Simulation summary

GGA-PBE predicts that Hf2NbSiO8 in Cmm2 (on the lattice of Hf2TiSiO8) has a computed bandgap energy of 0.00 eV.
GGA-PBEsol gives MgCd5S6 in P3m1 an average volume per atom of 24.4 Å³/atom.
RPBE gives MgGeZn2O4 in Pm an average volume per atom of 13.9 Å³/atom.
LDA predicts that Mo4SSe3Te4 in P3m1 (+0.8% biaxial strain in the (0001) plane) has a total energy per atom referenced to zero strain of 1.733 meV per atom and an average in-plane stress (tensile positive) of 1.577 GPa.
GGA-PBEsol gives Co2Ni2SiGe in P3m1 a magnetic moment of 0.00 μB per atom.
EAM (force field) gives hexagonal close-packed Ti (+2.25% uniaxial strain along [0001]) a frequency of the lowest Γ-point optical mode (negative values denote imaginary frequencies) of 137.5 1/cm.
GGA-PBE predicts that cubic perovskite CsCaF3 (+3.38% shear strain between [110] and [001]) has a total energy per atom referenced to zero strain of 1.563 meV per atom and a shear stress component of 0.773 GPa.
MS2 gives L12 Ni3Ge in Pm-3m an average volume per atom of 10.9 Å³/atom.
PBE0@PBE gives ZrPtS4 in P2/m a computed Eg (direct) of 2.213 eV.
GGA-PBEsol predicts that Ag3In4 in I4/mmm has an average volume per atom of 20.7 Å³/atom.
GGA-PBEsol gives a freestanding sheet of Ge2SbAlS5 (+1.6% biaxial strain in its plane) a total energy per atom referenced to zero strain of 3.853 meV per atom and a mean normal membrane stress (tension positive) of 3.107 N/m.
MS2 gives TiAlAs in Fdd2 (+2.4% biaxial strain in the (001) plane) a N(E) within ~0.2 eV of EF of 0.350 states/eV per atom.
Tersoff (force field) predicts that CSi3 in P3m1 has an average volume per atom of 14.5 Å³/atom.
PBE+D4 gives Ba4P2FCl in C2/m (+0.5% biaxial strain in the (010) plane) a total energy per atom referenced to zero strain of 0.275 meV per atom and an average in-plane stress (tensile positive) of 0.263 GPa.
GGA-PBE predicts that RbHgF3 in Pm-3m (+3% biaxial strain in the (001) plane) has an average in-plane stress (tensile positive) of 2.360 GPa.
GGA-PBE predicts that CsRbSn2Br6 in P4/mmm (+1% biaxial strain in the (100) plane) (remark: doubtful) has a total energy per atom referenced to zero strain of 1.086 meV per atom.